{"compound": "NbO4Ti", "space_group": "I41md", "method": "PBEsol", "average DOS within approximately ±0.4 eV of the Fermi level [states/eV per atom]": 0.562, "Voigt–Reuss–Hill shear modulus [GPa]": 93.81, "E_VRH [GPa]": 247.8, "elastic stiffness coefficient c11 [GPa]": 460.8, "elastic stiffness coefficient c12 [GPa]": 32.84, "elastic stiffness coefficient c13 [GPa]": 168.9}
{"compound": "AgGaMgPt", "space_group": "F-43m", "system": "In substituting for Mg (InMg), 1-in-8 replacement", "method": "r²SCAN+SOC", "average DOS within approximately ±0.4 eV of the Fermi level [states/eV per atom]": 0.306}
{"compound": "Fe15Si", "space_group": "Pm-3m", "system": "neutral Fe vacancy (VFe) (site 1 of 4), 32-atom supercell", "method": "PBEsol", "average DOS within approximately ±0.4 eV of the Fermi level [states/eV per atom]": 0.916, "near-E_F spin polarization [%]": 13.20, "net spin magnetic moment per cell [μ_B]": 61.2, "max. atomic spin moment m_s [μ_B]": 2.355}
{"compound": "Te3V2", "system": "Bi substituting for Te (Bi_Te) (site 1 of 3) in a sheet, 8.33% Bi doping", "method": "r²SCAN+SOC", "average DOS within approximately ±0.4 eV of the Fermi level [states/eV per atom]": 0.512}